DFT results

Crystal; Case; Theory; Remark; Result
polar orthorhombic (Pca21) HfO2 with Mg on 6.25% of the cation sites and Mo on 6.25% of the cation sites; stress-free, one quasi-random Hf28Mg2Mo2O64 cell, uniform polarization reversal through the tetragonal structure; HSE06 on r²SCAN+rVV10 geometries; the tetragonal structure is distorted; calculated band gap (at the transition state) 3.5 eV
α-cristobalite SiO2(101) with 4.9 single silanols per nm²; etch step (*O)3SiCl + H2O(g) → (*O)2SiCl(OH) + *OH (H2O breaking the Si-O back bond), 1.63 nm² cell; transition-state theory on HSE06-D3(BJ)//r²SCAN+rVV10; "r2SCAN+rVV10 missed its lab check on barriers; a higher saddle may lie on the way"; "base-10 logarithm of the first-order rate constant in s⁻¹ for reaction of the adsorbed reactant at 25 °C -17.7; base-10 logarithm of the first-order rate constant in s⁻¹ for reaction of the adsorbed reactant at 250 °C -4.7; base-10 logarithm of the first-order rate constant in s⁻¹ for reaction of the adsorbed reactant at 600 °C 2.1"
first transition state in the aqueous oxidation of the Si-Si bond of SiH3-SiH3 (a cluster model of silicon) by HO2⁻; "no further explicit waters, etchant at 1 mol/L, multistep oxidation; at this point: Si-O forms"; ωB97M-V/SMD//B3LYP-D4; -; "Si–Si(leaving group) Wiberg bond index 1.01; intrinsic atomic orbital (IAO) charge on the Si center 0.39 e; IAO charge on the leaving Si 0.39 e"
amorphous oxide with a metal composition of In:Ga:Zn = 3:2:1; O atom (neighbours Ga at 1.85 Å (which has 4 O), In at 2.21 Å (5 O), In at 2.28 Å (6 O), In at 2.32 Å (6 O)), pristine structure from quench run 2, 1 eV line broadening, absolute energy scale set by the measured peak of ZnO; r²SCAN with a full core hole; "such values missed their lab check; a learned potential made the glass"; "O K-edge absorption threshold (taken at a cross-section of 0.25 Mb) 532.32 eV; O K-edge XAS centroid (528–548 eV) 538.28 eV; energy of the 1st of 3 peaks in the oxygen K-edge X-ray absorption spectrum 534.0 eV; O K-edge photoabsorption peak location (no. 2 of 3) 536.2 eV; energy of the 3rd of 3 absorption maxima at the oxygen K edge 538.4 eV"